With r2SCAN+rVV10, we obtain for the (110) surface of CsLiMoO4 [F-43m] a surface energy of 0.4 J/m².